Calculated properties

Task: estimate the ωB97M-V//ωB97X-D3(BJ) result for the gas-phase dissociation Rh(O2CH)2 → Rh(O2CH) + O2CH (remark: not checked against measurements).
Answer: bond dissociation energy at 0 K 3.94 eV

Q: What does r2SCAN-D4//ωB97X-D3(BJ) give for the reaction GeH₂(NH₃)(g) + e⁻ → GeH₂⁻(g) + NH₃⁺(g) + e⁻ (remark: not checked against measurements)?
A: The thermochemical threshold energy at 0 K is 9.66 eV.

Q: What does DFT-r2SCAN give for GaAs:Ge (F-43m, [Ge] = 1.4×10²¹ cm⁻³, 6.25% of the As sublattice) (periodic charge-neutral doping, pristine r2SCAN lattice constants, SOC not included) (remark: not checked against measurements)?
A: The shift of the valence band edge on doping (aligned at the host's cores) is 0.206 eV, the spectral weight kept by the valence band edge is 93 %, the share of the valence band edge on Ge is 9.3 %, the shift of the conduction band edge on doping (aligned at the host's cores) is 0.155 eV, the spectral weight kept by the conduction band edge is 97 % and the share of the conduction band edge on Ge is 2.5 %.

Q: What does DFT-PBEsol give for rocksalt scandium monoantimonide (space group Fm3̄m) (at the r2SCAN equilibrium geometry) (remark: without dispersion, so weakly bound layers or chains may lie too far apart)?
A: The product ρλ of resistivity and mean free path (constant mean free path) is 39.8 ×10⁻¹⁶ Ω m².

Q: What does ωB97M-V without VV10//ωB97X-D3(BJ) give for gaseous VF3 (name: vanadium trifluoride)?
A: The dipole moment is 0.68 D.

Task: estimate the RPBE//rev-vdW-DF2 result for the reaction SiH2F* → SiHF* + H* on Mo/Si-terminated tetragonal MoSi2(110) (remark: not checked against measurements).
Answer: reaction energy (each species adsorbed separately) 0.00 eV

Q: What does r2SCAN+rVV10 give for rutile TiO₂ with 2 Y_Ti and 1 V_O per 8-f.u. cell (most stable candidate in the search, (101) layer of P1 symmetry locked in plane to the MoO₂ lattice) (remark: not checked against measurements)?
A: The effective coordination number of Y is 5.9, the largest displacement of Y from its ideal site is 0.17 Å and the largest displacement of O from its ideal site is 0.29 Å.

Q: What does r2SCAN+rVV10 give for the band of the bend of SiH bonded to Ge and two Si (2 modes per cell) at the reacting site after the step SiH4(g) → SiH3* + H* (at two bonded surface atoms (bare Ge and bare Ge)) on Si(110) covered with hydrogen except at the reacting site (cell covering 1.3 square nanometres) (remark: the product may have lower forms)?
A: The harmonic wavenumber (intensity-weighted mean) is 629 cm-1 and the harmonic wavenumber with D in place of H is 472 cm-1.

Q: What does transition-state theory on rev-vdW-DF2//r2SCAN+rVV10 give for MoCl5 adsorbed on a full inhibitor layer of pyrrole (bound by pyrrole → C4H4N* + ½ H2; 3.9 per nm²) on bare TiN(100) (1.78 nm² cell, gas at 10 Pa) (remark: not checked against measurements; with estimated vibrations)?
A: The log10 of the equilibrium fractional coverage by the intact molecule, ignoring reactions (400 °C) is -3.8.

Q: What does DFT-r2SCAN give for a free-standing 0.56 nm thick (10-10) film of hexagonal molybdenum monophosphide (MoP) (space group P6̄m2) (4 atomic layers thick, inequivalent surfaces, P termination on top, current in the [12̄10] direction at 300 K) (remark: not checked against measurements)?
A: The ballistic conductance per width is 3.31 G₀/nm, the ballistic conductance per cross-sectional area is 0.458 ×10¹⁵ S/m², the ratio to the bulk's ballistic conductance per area is 0.764 and the ratio to the bulk's conductivity (at the same constant relaxation time) is 0.475.

Q: What does DFT (LDA) give for wurtzite-structure GaN with 8.33% of its cation sites occupied by Y (fully relaxed, single Ga₄₄Y₄N₄₈ SQS, single domain) (remark: not checked against measurements)?
A: The piezoelectric constant e33 is 1.18 C/m², the piezoelectric constant e31 is -0.54 C/m², the piezoelectric constant e15 is -0.33 C/m² and the piezoelectric constant e31,f of a clamped film is -0.94 C/m².

Task: estimate the DD-RSH-CAM result for a Cr interstitial in ZB indium(III) phosphide (remark: a lower state may be missing; less sure for a partly filled d or f shell; a charge may not be stable; this method missed its lab check).
Answer: transition level above valence band (+2/+1) 0.24 eV and transition level below conduction band (+2/+1) 1.21 eV